{"formula": "clean Si(001)-2×1, calculated in a cell of four dimers", "case": "neutral Al atom on Si's site, 1.18 nm² cell", "xc": "HSE06-D3(BJ)//r²SCAN+rVV10", "remark": "r2SCAN+rVV10 missed its lab check; includes a rearrangement of the surface; may include the trapping of the dopant's carrier", "segregation energy from the ninth to the second atomic layer, negative if favourable [eV]": -0.86}
{"formula": "clean diamond(001)-2×1", "case": "neutral As atom on C's site, 1.01 nm² cell", "xc": "r²SCAN+rVV10", "remark": "this method missed its lab check; a carrier lies partly on the slab's underside; its electronic state is in doubt; the reference's carrier lies at the surface, so it depends on that one's depth", "segregation energy from the ninth to the second atomic layer, negative if favourable [eV]": -4.35, "ΔE_seg (L9 → L3, trough site between dimer rows), <0 favourable [eV]": -3.36, "E_seg, 9th → 4th layer, between dimer rows (negative if favorable) [eV]": -2.33, "ΔE_seg (L9 → L4, sub-dimer-row site), <0 favourable [eV]": 0.22, "segregation energy from layer 9 to layer 6, negative if favorable [eV]": -0.45}
{"formula": "clean Si(001)-2×1 whose outermost atomic layer is As", "case": "neutral N atom on Si's site, 2.36 nm² slab cell", "xc": "r²SCAN+rVV10", "remark": "this method missed its lab check; includes a rearrangement of the surface", "segregation energy from the ninth to the second atomic layer, negative if favourable [eV]": 0.13, "layer-9-to-layer-3 segregation energy, beneath-dimer-row position, negative values favour segregation [eV]": -0.68, "E_seg, 9th → 4th layer, between dimer rows (negative if favorable) [eV]": 0.24, "ΔE_seg (L9 → L4, sub-dimer-row site), <0 favourable [eV]": -0.34, "segregation energy from layer 9 to layer 6, negative if favorable [eV]": 0.03}
{"formula": "Cl-covered Ge(001)-2×1", "case": "neutral S atom on Ge's site, 1.28 nm² slab cell", "xc": "HSE06-D3(BJ)//r²SCAN+rVV10", "remark": "r2SCAN+rVV10 missed its lab check", "segregation energy from the ninth to the second atomic layer, negative if favourable [eV]": -0.73, "ΔE_seg (L9 → L4, sub-dimer-row site), <0 favourable [eV]": -0.09, "segregation energy from layer 9 to layer 6, negative if favorable [eV]": -0.02, "9th-layer-to-top-layer segregation energy with that site's Cl lost as gas-phase ½ Cl2, negative meaning favourable [eV]": 0.05}